{"compound": "an extra K atom in amorphous Y2O3", "system": "Fermi level at mid-gap", "method": "r²SCAN", "remark": "not checked against measurements; a learned potential made the glass", "stable charge state q [e]": 1}